Formula & System & Method & Remark & Nuclear quadrupole coupling constant C_Q of ¹⁷O [MHz] & EFG tensor asymmetry \\
\hline
reduced-density amorphous InGaZnO$_4$ (ρ = 5.24 g cm⁻³) & O atom (bonded to 1 In, 1 Ga and 1 Zn; to 1 In, 1 Ga and 2 Zn without the defect; 2.06 Å from the defect) at interstitial H (charge +1; as a hydroxyl; nearest metals Ga at 2.4 Å, Zn at 2.5 Å, In at 2.9 Å, Zn at 2.9 Å and Zn at 3.0 Å) & DFT-r2SCAN & such values missed their lab check; a learned potential made the glass; includes a lasting rearrangement of the glass; the sign means little, as η is near 1 & 4.12 & 0.90 \\